DFT results

(010) orthorhombic Al3Ga2P4As surface in Imm2, 3.9 Å thick film / rSCAN / ionization potential 6.0 eV
(010) orthorhombic Pb3SeTe2 surface in Pmmn, 9.5 Å thick film / hybrid DFT (HSE06) / ionization potential 4.8 eV
Ba2VO4 in I4/mmm, (001) surface, 13.3 Å film / MS0 / ionization potential 1.4 eV
(100) tetragonal Fr2PoCl4Br2 surface in I4/mmm, 7.7 Å thick film / hybrid DFT (HSE06) / ionization potential 7.4 eV
monoclinic SiTe2 in P2_1/c, 2D sheet, 2-layer-thick film / DFT-PBEsol / ionization potential 5.2 eV
(001) monoclinic BiLuO4 surface in P2/c, 8.1 Å thick film / vdW-DF2 / ionization potential 7.6 eV
(100) monoclinic ordered InCl0.6I0.4 surface in C2/m, 6.3 Å thick film / HSE03 / ionization potential 5.1 eV
orthorhombic GeAs2 in Pbam, 2D sheet, 2-layer-thick film / PBEsol+D3(BJ) / ionization potential 4.9 eV
(100) tetragonal SrTe2 surface in I4/mcm, 10.4 Å thick film / WC / ionization potential 4.8 eV
(100) orthorhombic CoScH3 surface in Cmcm, 6.9 Å thick film / hybrid DFT (HSE06) / ionization potential 3.5 eV
(001) cubic MnCaF6 surface in Fm-3m, 4.0 Å thick film / hybrid DFT (HSE06) / ionization potential 9.9 eV
(010) monoclinic YSeO3F surface in P2_1/m, 14.0 Å thick film / HISS / ionization potential 8.1 eV
(11-20) trigonal Pt2La2SbP surface in P3m1, 4.4 Å thick film / DFT (r2SCAN) / ionization potential 3.4 eV
(100) orthorhombic AuRbSe surface in Cmcm, 6.8 Å thick film / DFT (LDA) / ionization potential 4.4 eV
(100) orthorhombic Zn3SSeTe surface in Imm2, 8.1 Å thick film / DFT (r2SCAN) / ionization potential 5.5 eV
Ca2SF2, (11-20)-oriented film, ca. 10 Å thick, in the ordered crystal's own setting, outermost Ca sites occupied by Pb / HSEsol / ionization potential 5.5 eV
(11-20) rhombohedral LaOH surface in R-3m, 10.0 Å thick film / DFT-PBEsol / ionization potential 3.9 eV
(100) orthorhombic Zn2MgS2Te surface in Imm2, 8.0 Å thick film / HISS / ionization potential 6.0 eV
(111) cubic Rb2PoBr6 surface in Fm-3m, 18.7 Å thick film / DFT-PBEsol / ionization potential 6.4 eV
(100) monoclinic Al2GaIn2As5 surface in C2, 9.2 Å thick film / DFT-PBEsol / ionization potential 4.7 eV
(110) tetragonal CdMgSSe surface in P4/mmm, 10.9 Å thick film / PBEsol+D3(BJ) / ionization potential 5.1 eV
(11-20) rhombohedral ReCsCl6 surface in R-3, 9.3 Å thick film / DFT (r2SCAN) / ionization potential 6.5 eV
(10-10) trigonal CoScCs2Br6 surface in P-3m1, 19.7 Å thick film / DFT-PBEsol / ionization potential 3.3 eV
(001) orthorhombic ordered Cs0.5Li0.5I surface in Immm, 8.6 Å thick film / DFT-PBEsol / ionization potential 5.6 eV